First-principles data

With PBE+D3(BJ), we obtain for AlB2N2P in Cm an E_form of -0.51 eV/atom.